{"compound": "In₂PdPt₂Zr₃Mg", "space_group": "Amm2", "method": "PBEsol", "formation energy [eV per atom]": -0.76}
{"compound": "ScInZnSe3", "space_group": "P21/m", "system": "(010) surface, 3.9 Å film", "method": "HSE06", "electron affinity [eV]": 3.30}
{"compound": "AgKC₂", "space_group": "P4/mmm", "system": "(110) facet, 12.0 Å film", "method": "HSE06", "surface energy per unit area [J/m2]": 0.14}
{"compound": "GeSi₃C₃Sn", "space_group": "C2", "system": "neutral Si-on-Sn antisite (Si_Sn), 32-atom cell", "method": "PBEsol+D3(BJ)", "theoretical widest DOS gap near the Fermi level EF [eV]": 0.237, "theoretical HOMO-LUMO gap [eV]": 0.237}
{"compound": "alpha-Sn", "system": "substitutional Cu (Cu_Sn), 1 in 32", "method": "r²SCAN", "a [Å]": 6.519, "average nearest-neighbor distance at the 4-coordinate dopant site [Å]": 2.519, "volumetric strain based on volume per atom [%]": -2.191}
{"compound": "Al₄Ag₈Y", "space_group": "C2/m", "system": "Pb-on-Ag substitution (Pb_Ag) (12-fold site), 1 in 16", "method": "HSE06", "DOS near EF (about ±0.4 eV) [states/eV per atom]": 0.268}
{"compound": "CuS₂C₂O₆F₆", "space_group": "P1̄", "method": "r²SCAN+D4", "remark": "doubtful", "electron effective mass m* [mₑ]": 5.51}
{"compound": "W₂GeSi₃", "space_group": "P2₁/m", "system": "Sb-on-Ge substitution (Sb_Ge), 1 in 4", "method": "HSE06", "DOS near EF (about ±0.4 eV) [states/eV per atom]": 0.147}
{"compound": "Sr2Au4ZnAl3", "space_group": "C222", "system": "Pt substituting for Au (site 1 of 3), 1 in 12", "method": "PBEsol", "substitutional energy [eV]": -0.70}
{"compound": "Sr3Zn6Al3Si2Ge", "space_group": "C2", "method": "vdW-DF-cx", "DOS near EF (about ±0.4 eV) [states/eV per atom]": 0.232}
{"compound": "In₃RuY", "space_group": "Pm3̄m", "system": "Co-on-Ru substitution (Co_Ru), 1 in 6", "method": "r²SCAN+rVV10", "DOS near EF (about ±0.4 eV) [states/eV per atom]": 0.435}
{"compound": "HfTaSi", "space_group": "P4/nmm", "method": "SCAN+rVV10", "atomic volume [A^3/atom]": 17.4}